Simulation summary

formula & system & theory & remark & result \\
\hline
near-interfacial V_O defect with one N atom added, a-Al$_2$O$_3$ on a-InGaZn$_4$O$_7$ & 6.4 Å into the a-InGaZn$_4$O$_7$ from interface 1 & r²SCAN & one site in one model; includes a wider rearrangement of the stack; not checked against measurements & energy released on binding a free N atom, with the defect in charge state +1 both before and after 3.47 eV \\
near-interfacial V_O defect with one N atom added, a-HfO$_2$ on a-In$_2$O$_3$ & 1.0 Å into the a-HfO$_2$ from interface 1 & HSE & one site in one model; a lower structure may be missing; not checked against measurements & binding energy E$_b$ referenced to an isolated N atom, positive for a bound state, for the Fermi level at the conduction band minimum of amorphous In$_2$O$_3$ 3.32 eV \\
an O vacancy with added N near the interface of amorphous HfO2 on monolayer WSe2 & 2.0 Å into the amorphous HfO2 from interface 1 & r2SCAN+rVV10 & one site in one model; the defect moves or rebonds away from this site; includes a wider rearrangement of the stack; a lower structure may be missing; not checked against measurements & binding energy (positive if bound) relative to a free N atom (Fermi level at the VBM of monolayer WSe2) 3.86 eV; binding energy (positive if bound) relative to a free N atom (Fermi level at mid-gap of monolayer WSe2) 5.97 eV; binding energy (positive if bound) relative to a free N atom (Fermi level at the CBM of monolayer WSe2) 8.09 eV \\
near-interfacial V_O defect with one N atom added, a-Al$_2$O$_3$ on a-InGaZnO$_4$ & 2.5 Å into the a-InGaZnO$_4$ from interface 2 & HISS & one site in one model; includes a wider rearrangement of the stack; not checked against measurements & binding energy E$_b$ referenced to an isolated N atom, positive for a bound state, for the Fermi level at the conduction band minimum of amorphous InGaZnO$_4$ 5.26 eV \\
an O vacancy with added N near the interface of amorphous HfO2 on amorphous In3GaZn2O8 & 0.5 Å into the amorphous In3GaZn2O8 from interface 2 & r²SCAN & one site in one model; not checked against measurements & energy released on binding a free N atom, with the defect in charge state 0 both before and after 4.40 eV \\
near-interfacial V_O defect with one N atom added, a-SiO$_2$ on a-InGaZnO$_4$ & 3.3 Å into the a-InGaZnO$_4$ from interface 1 & HSE & one site in one model; includes a wider rearrangement of the stack; not checked against measurements & energy released on binding a free N atom, with the defect in charge state 0 both before and after 3.47 eV \\
an O vacancy with added N near the interface of amorphous Al2O3 on amorphous SiO2 & 0.6 Å into the amorphous Al2O3 from interface 1 & r²SCAN & one site in one model; includes a wider rearrangement of the stack; not checked against measurements & binding energy E$_b$ referenced to an isolated N atom, positive for a bound state, for the Fermi level at the conduction band minimum of amorphous Al$_2$O$_3$ 6.77 eV \\
O vacancy with added N near the interface of SiO2 on Si3N4 & 0.2 Å into the a-Si$_3$N$_4$ from interface 1 & HISS & one site in one model; the carrier is trapped on other atoms nearby; not checked against measurements & energy released on binding a free N atom, with the defect in charge state -1 both before and after 7.23 eV; binding energy E$_b$ referenced to an isolated N atom, positive for a bound state, for the Fermi level at the conduction band minimum of amorphous Si$_3$N$_4$ 7.23 eV \\
O vacancy with added N near the interface of orthorhombic Hf0.5Zr0.5O2(100) on amorphous SiO2 & d = 0.7 Å from interface 1, in the o-Hf$_{0.5}$Zr$_{0.5}$O$_2$ region & r²SCAN & one site in one model; includes a wider rearrangement of the stack; not checked against measurements & energy released on binding a free N atom, with the defect in charge state +2 both before and after 1.99 eV; energy released on binding a free N atom, with the defect in charge state +1 both before and after 3.99 eV \\
near-interfacial V_O defect with one N atom added, a-Al$_2$O$_3$ on a-In$_3$GaZn$_2$O$_8$ & 5.2 Å into the a-Al$_2$O$_3$ from interface 1 & HISS & one site in one model; not checked against measurements & energy released on binding a free N atom, with the defect in charge state +1 both before and after 4.59 eV; energy released on binding a free N atom, with the defect in charge state 0 both before and after 6.51 eV \\
an O vacancy with added N near the interface of amorphous HfO2 on amorphous InGaZn4O7 & 0.6 Å into the amorphous InGaZn4O7 from interface 1 & r²SCAN & one site in one model; not checked against measurements & energy released on binding a free N atom, with the defect in charge state +1 both before and after 4.09 eV; energy released on binding a free N atom, with the defect in charge state 0 both before and after 5.02 eV \\
V_O + N near the interface of a-Al$_2$O$_3$ on bixbyite In$_2$O$_3$(001) & 0.0 Å deep in bixbyite-phase In$_2$O$_3$, relative to interface 1 & HSE & one site in one model; not checked against measurements & energy released on binding a free N atom, with the defect in charge state 0 both before and after 4.24 eV; N removal energy referenced to the free atom at E$_F$ = E$_v$ + E$_g$ of bixbyite In$_2$O$_3$ (positive if bound) 4.77 eV \\
an O vacancy with added N near the interface of amorphous Al2O3 on amorphous InGa3Zn2O8 & 0.3 Å into the amorphous InGa3Zn2O8 from interface 1 & HISS & one site in one model; not checked against measurements & energy released on binding a free N atom, with the defect in charge state +1 both before and after 3.49 eV; energy released on binding a free N atom, with the defect in charge state 0 both before and after 3.51 eV; binding energy E$_b$ referenced to an isolated N atom, positive for a bound state, for the Fermi level at the conduction band minimum of amorphous InGa$_3$Zn$_2$O$_8$ 4.14 eV \\
O vacancy with added N near the interface of SiO2 on Si0.5Ge0.5(001) strained to Si & distance from interface 1 into the Si$_{0.5}$Ge$_{0.5}$: 0.3 Å & HSE & one site in one model; not checked against measurements & energy released on binding a free N atom, with the defect in charge state 0 both before and after 5.63 eV; energy released on binding a free N atom when E$_F$ lies at the top of the Si$_{0.5}$Ge$_{0.5}$ valence band 5.81 eV; energy released on binding a free N atom with the Fermi level in the middle of the Si$_{0.5}$Ge$_{0.5}$ band gap 6.18 eV; N removal energy referenced to the free atom at E$_F$ = E$_v$ + E$_g$ of Si$_{0.5}$Ge$_{0.5}$ (positive if bound) 6.55 eV \\